{"formula": "rhombohedral Cu2 La1 Pt1", "sg": "No. 160", "case": "on the lattice of LaNiCu2", "xc": "HSE06", "calculated E_gap [eV]": 0.00}